Simulation summary

Formula	Space group	System	Method	Result
Ca₂MnGaO₅	Cm, no. 8	-	PBEsol+DMFT	largest lasting magnetic moment of any d shell in the paramagnetic regime 3.867 Bohr magnetons; largest instantaneous d-shell magnetic moment 3.952 Bohr magnetons
trinickel boride	I-42m, no. 121	-	PBEsol+DMFT	largest lasting magnetic moment of any d shell in the paramagnetic regime 0.115 Bohr magnetons; largest instantaneous d-shell magnetic moment 1.041 Bohr magnetons; ratio of the quasiparticle effective mass to the band mass 1.462
Fe₂IrAl₃ (110)	P4/mmm, no. 123	6.2 Å thick film	PBEsol+DMFT	largest lasting magnetic moment of any d shell in the paramagnetic regime 1.496 Bohr magnetons; largest instantaneous d-shell magnetic moment 2.128 Bohr magnetons; ratio of the quasiparticle effective mass to the band mass 2.676
BaNbP₂O₈	C2/m, no. 12	-	PBEsol+DMFT	largest lasting magnetic moment of any d shell in the paramagnetic regime 0.935 Bohr magnetons; largest instantaneous d-shell magnetic moment 1.488 Bohr magnetons
NbO	Pm-3m	-	PBEsol+DMFT	largest lasting magnetic moment of any d shell in the paramagnetic regime 0.115 Bohr magnetons; largest instantaneous d-shell magnetic moment 1.578 Bohr magnetons
CaInVF6	P312	neutral F vacancy, 27-atom cell	PBEsol+DMFT	largest lasting magnetic moment of any d shell in the paramagnetic regime 2.906 Bohr magnetons; largest instantaneous d-shell magnetic moment 2.976 Bohr magnetons
hexagonal pentavanadium trisilicide	-	Sb incorporated on the Si sublattice, 1 of 12 replaced	PBEsol+DMFT	largest lasting magnetic moment of any d shell in the paramagnetic regime 0.388 Bohr magnetons; largest instantaneous d-shell magnetic moment 1.960 Bohr magnetons
InNiBi	F-43m, no. 216	-	PBEsol+DMFT	largest lasting magnetic moment of any d shell in the paramagnetic regime 0.051 Bohr magnetons; largest instantaneous d-shell magnetic moment 0.950 Bohr magnetons
MgRh2	Fd-3m	Pb substituting for Mg, 25% Pb	PBEsol+DMFT	largest lasting magnetic moment of any d shell in the paramagnetic regime 0.113 Bohr magnetons; largest instantaneous d-shell magnetic moment 1.212 Bohr magnetons
Zr2Fe3Si	P63/mmc	(10-10) surface, 4.3 Å film	PBEsol+DMFT	largest lasting magnetic moment of any d shell in the paramagnetic regime 2.155 Bohr magnetons; largest instantaneous d-shell magnetic moment 2.467 Bohr magnetons
Ta₆Mo	R-3m, no. 166	W incorporated on the Ta sublattice (next to 3 Mo and 11 Ta), 1 of 24 replaced	PBEsol+DMFT	largest lasting magnetic moment of any d shell in the paramagnetic regime 0.113 Bohr magnetons; largest instantaneous d-shell magnetic moment 1.740 Bohr magnetons
WRhPt₁₄	P4/mmm, no. 123	neutral Pt-site vacancy (site 2 of 5), simulation box of 32 atoms	PBEsol+DMFT	largest lasting magnetic moment of any d shell in the paramagnetic regime 0.257 Bohr magnetons; largest instantaneous d-shell magnetic moment 1.294 Bohr magnetons
V₂Mn₃CoSi₂	R3m, no. 160	-	PBEsol+DMFT	largest lasting magnetic moment of any d shell in the paramagnetic regime 0.130 Bohr magnetons; largest instantaneous d-shell magnetic moment 1.807 Bohr magnetons
HfZr₂Ti₄N₇	R3m, no. 160	O incorporated on the N sublattice (site 4 of 7), x_O = 14.3%	PBEsol+DMFT	largest lasting magnetic moment of any d shell in the paramagnetic regime 0.183 Bohr magnetons; largest instantaneous d-shell magnetic moment 1.462 Bohr magnetons
BaV2CoO8	P-3	(10-10) surface, 13.4 Å film	PBEsol+DMFT	largest lasting magnetic moment of any d shell in the paramagnetic regime 0.999 Bohr magnetons; largest instantaneous d-shell magnetic moment 1.564 Bohr magnetons
KCrTe₂	R-3m, no. 166	-	PBEsol+DMFT	largest lasting magnetic moment of any d shell in the paramagnetic regime 3.454 Bohr magnetons; largest instantaneous d-shell magnetic moment 3.641 Bohr magnetons
CrFePd₆	P4/mmm, no. 123	-	PBEsol+DMFT	largest lasting magnetic moment of any d shell in the paramagnetic regime 4.237 Bohr magnetons; largest instantaneous d-shell magnetic moment 4.342 Bohr magnetons
VW (001)	Imma, no. 74	4.3 Å thick film	PBEsol+DMFT	largest lasting magnetic moment of any d shell in the paramagnetic regime 0.271 Bohr magnetons; largest instantaneous d-shell magnetic moment 1.847 Bohr magnetons; ratio of the quasiparticle effective mass to the band mass 1.170
SrLaNiO4	Cmcm	Ti substituting for La, 1 in 4	PBEsol+DMFT	largest lasting magnetic moment of any d shell in the paramagnetic regime 1.696 Bohr magnetons; largest instantaneous d-shell magnetic moment 1.800 Bohr magnetons
anti-CdI2-type dititanium monoxide	-	-	PBEsol+DMFT	largest lasting magnetic moment of any d shell in the paramagnetic regime 0.071 Bohr magnetons; largest instantaneous d-shell magnetic moment 1.575 Bohr magnetons
RuSn₂	I4/mcm, no. 140	Fe incorporated on the Ru sublattice, x_Fe = 12.5%	PBEsol+DMFT	largest lasting magnetic moment of any d shell in the paramagnetic regime 2.203 Bohr magnetons; largest instantaneous d-shell magnetic moment 2.498 Bohr magnetons
CsCoS₂	Immm, no. 71	Sb incorporated on the S sublattice (site 1 of 2), 1 of 16 replaced	PBEsol+DMFT	largest lasting magnetic moment of any d shell in the paramagnetic regime 0.799 Bohr magnetons; largest instantaneous d-shell magnetic moment 1.705 Bohr magnetons
NbCo4Pt	F-43m	-	PBEsol+DMFT	largest lasting magnetic moment of any d shell in the paramagnetic regime 0.660 Bohr magnetons; largest instantaneous d-shell magnetic moment 1.749 Bohr magnetons
CuZnRhO₄	Imma, no. 74	-	PBEsol+DMFT	largest lasting magnetic moment of any d shell in the paramagnetic regime 0.919 Bohr magnetons; largest instantaneous d-shell magnetic moment 1.379 Bohr magnetons